Rh7Co (Fm-3m), Fe substituting for Co, 1 in 4 by r2SCAN meta-GGA (remark: not the ground state) => lattice parameter along the a axis 7.567 angstrom, average of the 12 shortest interatomic distances from the doping site 2.683 angstrom, relative change in mean atomic volume 0.238 %